Calculated properties

S on O's site next to Ti on Hf's site in monoclinic HfO2 [P21/c] (charge +1, spin 1/2, on the O site with 3 Hf at a mean 2.08 Å, about C1 symmetry, nucleus: Hf with 6 O at 2.07 to 2.19 Å and 1 S at 2.49 Å, 2.49 Å from the atom with the most spin) was studied in PBEsol on HSE06 geometries (remark: this charge is never the stable one), where its Voronoi spin population of the atom equals 0.003 electrons.